DFT results

We ran r2SCAN on Cr3Hf2Si4 (space group P2_1/c, monoclinic) and found that its formation enthalpy is -0.5 eV atom⁻¹.